Simulation summary

Calculations on Cl8Fe2O2Tl7 (I4/mmm) with PBEsol yield a net moment of 0.00 μB per atom.

Calculations on TiMoBe4C4 (P63/mmc) with r2SCAN yield a net moment of 0.00 μB per atom.

With r2SCAN+rVV10, we obtain for O3Pb2Rb2 (R32) a net moment of 0.00 μB per atom.

Calculations on Cl3LaNY (P21/m) with HSE06 yield a net moment of 0.00 μB per atom.